Simulation summary

LDA run on K₂CdPbO₄ in P2/m (remark: doubtful: it includes the strain energy of another functional's geometry) finished: formation energy from the elements = -1.49 eV/atom
optB88-vdW run on PdCoO₂ delafossite, +0.8% biaxial strain in the (10-10) plane finished: density of electronic states g(E) within roughly 0.2 eV on either side of the Fermi level = 0.197 states/eV per atom, average Fermi velocity = 4.465 10⁵ m/s, strain energy = 1.841 meV atom⁻¹, half-trace of the in-plane stress tensor (compression negative) = 3.482 GPa
HSE06+D3(BJ) run on H₄SnP₂F₂ in C2/m finished: lowest optical-branch frequency at the BZ center (negative for an imaginary mode) = 70.25 cm^-1
r2SCAN+SOC run on V₄NbB₄ in I4/m, on the lattice of V4NbC4 finished: calculated E_g = 0.00 eV